crystal; space group; case; method; density of states within about 0.4 eV of the Fermi energy [states/eV per atom]; degree of spin polarisation around E_F [%]; maximum local spin moment [μB]
CuAl₇; P4/mmm; Mn-for-Cu substitution, substitution level 1/8; HSE06 hybrid DFT; 0.314; -0.76; 4.034